DFT results

Calculations on Sn₄MoS₁₀ (P3̄m1) with PBEsol+DMFT yield a largest lasting moment of a d shell in the paramagnet of 0.787 μB, a largest instantaneous moment of a d shell of 2.011 μB and a mass enhancement of the quasiparticles of 1.683.